DFT results

Calculations on C2 Y3 (P-3m1) with optB86b-vdW yield a magnetic moment of 0.0 μB per atom.
With rev-vdW-DF2, we obtain for InAsSe3 (Cmc21) a magnetic moment of 0.0 μB per atom.
With r2SCAN+U, we obtain for MnSnO4 (Cmmm) a magnetic moment of 0.0 μB per atom.
With r2SCAN, we obtain for Mn1 Si1 Tm1 (Pnma) (remark: 4f moments left out) a magnetic moment of 0.0 μB per atom.
With r2SCAN, we obtain for Cr1 S1 (P63/mmc) a magnetic moment of 0.0 μB per atom.
With r2SCAN, we obtain for Ni1 Sb2 Sn1 (P-1) a magnetic moment of 0.0 μB per atom.
Calculations on Ga2 Mn5 Si1 (I4/mmm) with r2SCAN (remark: the magnetic order is undecided) yield a magnetic moment of 0.8 μB per atom.
With r2SCAN, we obtain for Fe4 Ge3 Mn1 (Pm) a magnetic moment of 0.0 μB per atom.